Calculated properties

According to r²SCAN+rVV10, one CH4 molecule in low-density a-SiO2 (at one cell's bottleneck, in a ring of 9 Si and 9 O atoms, centred 2.6 Å from the nearest atom of the undisturbed glass, closest contact H to O 2.38 Å, at the transition state) (remark: the glass is a bond-switching model) has a 7th highest harmonic normal-mode frequency of the gas species with the glass network fixed of 1340 cm-1, a 8th highest harmonic normal-mode frequency of the gas species with the glass network fixed of 1310 cm-1, a 9th highest harmonic normal-mode frequency of the gas species with the glass network fixed of 1310 cm-1, a 10th highest harmonic normal-mode frequency of the gas species with the glass network fixed of 310 cm-1, a 11th highest harmonic normal-mode frequency of the gas species with the glass network fixed of 280 cm-1 and a 12th highest harmonic normal-mode frequency of the gas species with the glass network fixed of 230 cm-1.
At the r²SCAN+rVV10 level, one Kr atom in porous organosilicate glass (SiCOH) with two methyl groups to three Si (modelled as Si27C18O45H54) (at one cell's lowest site, centred 2.71 Å from the nearest atom of the undisturbed glass, closest contact Kr to H 3.07 Å, at rest) (remark: the glass is a bond-switching model) shows a highest harmonic vibrational wavenumber of the guest in the rigid glass of 40 cm-1, a 2nd highest harmonic frequency of the guest (host atoms fixed) of 30 cm-1 and a 3rd highest harmonic frequency from the guest-only partial Hessian of 30 cm-1.